Computed values

Compound, Space group, System, Functional, Remark, Result
gas-phase reaction Cu(nacnac)(PH3) → Cu(nacnac) + PH3, -, "nacnac: N,N'-dimethyl-2,4-pentanediiminato", a collision-limit estimate on PBE0-D3(BJ), not checked against measurements, log10 of the upper limit to the high-pressure-limit rate constant (s⁻¹) at 200 °C 4.4; log10 of the upper limit to the high-pressure-limit rate constant (s⁻¹) at 300 °C 6.6; log10 of the upper limit to the high-pressure-limit rate constant (s⁻¹) at 400 °C 8.1
W, Im-3m, -, DFT (r2SCAN), not checked against measurements, "total Fermi surface area, summed over both spins 34.4 Å⁻²; mean Fermi velocity v_F 10.2 ×10⁵ m/s; N(E_F) 0.371 states/(eV atom)"
GaN, -, "Ga antisite on the N site, charge 0, spin 1, about C3v symmetry, nucleus: Ga with 3 N at 1.92 to 1.94 Å and 1 Ga at 2.30 Å, 2.3 Å from the atom with the most spin, mean of 3 alike", r2SCAN on HSE06 geometries, -, ⁶⁹Ga quadrupolar coupling constant C_Q 17.6 MHz; local spin population from Voronoi analysis 0.186 electrons
3C-SiC, -, Be replacing Si, hybrid DFT (HSE06), -, d_NN(Be–C) at q = 0 1.78 angstrom; displacement of Be from the lattice site in charge state 0 0.19 angstrom; d_NN(Be–C) at q = -1 1.82 angstrom; displacement of Be from the lattice site in charge state -1 0.24 angstrom